In4AsP3 (P-43m, cubic) | HSE06 | high-frequency dielectric constant 9.60 | refractive index n 3.10 | Δn 0.000 | sub-bandgap reflectance 0.262 | electronic polarisability 37.0 Å³ per formula unit
BaCa2In6O12 (P-6) | r²SCAN | high-frequency dielectric constant 4.23 | ionic permittivity 11.6 | refractive index n 2.06 | Δn 0.028 | sub-bandgap reflectance 0.120 | electronic polarisability 34.2 Å³ per formula unit
Bi2CuSbO6 (P21/c) | r²SCAN | high-frequency dielectric constant 6.13 | refractive index n 2.48 | Δn 0.136 | sub-bandgap reflectance 0.180 | electronic polarisability 20.6 Å³ per formula unit | largest ω_LO among the polar modes 645 cm^-1
La3ScAl2O9 (P-3m1, trigonal) | HSE06 | high-frequency dielectric constant 4.40 | refractive index n 2.10 | Δn 0.004 | sub-bandgap reflectance 0.126 | electronic polarisability 22.1 Å³ per formula unit
Sr2MgCrN4 (Pmmn, orthorhombic) | HSE06 | high-frequency dielectric constant 5.26 | refractive index n 2.29 | Δn 0.141 | sub-bandgap reflectance 0.154 | electronic polarisability 16.8 Å³ per formula unit
Eu2H3Br (P-3m1) | HSE06 | high-frequency dielectric constant 5.02 | refractive index n 2.24 | Δn 0.169 | sub-bandgap reflectance 0.147 | electronic polarisability 13.8 Å³ per formula unit
LiSb3O8 (P21/c) | HSE06 | high-frequency dielectric constant 3.80 | refractive index n 1.95 | Δn 0.084 | sub-bandgap reflectance 0.103 | electronic polarisability 15.6 Å³ per formula unit
Cs2S2O6 (P63mc, hexagonal) | HSE06 | high-frequency dielectric constant 2.30 | refractive index n 1.51 | Δn 0.016 | sub-bandgap reflectance 0.042 | electronic polarisability 14.7 Å³ per formula unit; vs expt.: refractive index 1.5438 (at 589 nm, along c)
CrZr6I12 (R-3, rhombohedral) | r2SCAN and r2SCAN+rVV10 | high-frequency dielectric constant 6.46 | ionic permittivity 2.65 | refractive index n 2.54 | Δn 0.109 | sub-bandgap reflectance 0.189 | electronic polarisability 99.5 Å³ per formula unit
CuGaSnS4 (I-4, tetragonal) | HSE06 | high-frequency dielectric constant 6.23 | refractive index n 2.50 | Δn 0.033 | sub-bandgap reflectance 0.183 | electronic polarisability 23.4 Å³ per formula unit
Dy3CuGeS7 (P63, hexagonal) | r²SCAN | high-frequency dielectric constant 7.13 | ionic permittivity 8.00 | refractive index n 2.67 | Δn 0.040 | sub-bandgap reflectance 0.207 | electronic polarisability 39.1 Å³ per formula unit
theta-Al2O3 (C2/m) | HSE06 | high-frequency dielectric constant 2.94 | refractive index n 1.71 | Δn 0.012 | sub-bandgap reflectance 0.069 | electronic polarisability 4.39 Å³ per formula unit; vs expt.: Al2O3 (amorphous): electronic permittivity 3.2; Al2O3 (phase not stated): refractive index 1.76 (at 500 nm, bulk), size of the birefringence 0.008
CaF2 (P42/mnm, tetragonal) | r²SCAN | high-frequency dielectric constant 2.02 | ionic permittivity 4.29 | refractive index n 1.42 | Δn 0.032 | sub-bandgap reflectance 0.030 | electronic polarisability 2.88 Å³ per formula unit; vs expt.: CaF2 (Fm-3m): size of the birefringence 0.0025 (evaporated film, from columnar microstructure, optic axis normal to film); CaF2 (fluorite, Fm-3m): electronic permittivity 2.06 (at optical frequencies); CaF2 (phase not stated): refractive index 1.434 (bulk value)
SrAg2S2 (P-3m1) | HSE06 | high-frequency dielectric constant 5.80 | refractive index n 2.41 | Δn 0.013 | sub-bandgap reflectance 0.171 | electronic polarisability 16.4 Å³ per formula unit
Mg2AlCr3S8 (R-3m) | HSE06 | high-frequency dielectric constant 6.18 | refractive index n 2.49 | Δn 0.117 | sub-bandgap reflectance 0.182 | electronic polarisability 39.8 Å³ per formula unit
TiPN3 (C2/c, monoclinic) | HSE06 | high-frequency dielectric constant 8.03 | refractive index n 2.83 | Δn 0.306 | sub-bandgap reflectance 0.229 | electronic polarisability 8.22 Å³ per formula unit